formula; functional; H(products) − H(reactants) at 298 K [kJ/mol]; Gibbs free energy of the products relative to the reactants at 100 °C and 1 bar [kJ/mol]; Gibbs free energy of the products relative to the reactants at 200 °C and 1 bar [kJ/mol]; Gibbs free energy of the products relative to the reactants at 300 °C and 1 bar [kJ/mol]; Gibbs free energy of the products relative to the reactants at 400 °C and 1 bar [kJ/mol]
the gas-phase protolysis SiH2Cl2 + PH3 → PH2SiHCl2 + H2; ωB97M-V//ωB97X-D3(BJ); -8.8; 0.0; 1.9; 3.3; 4.5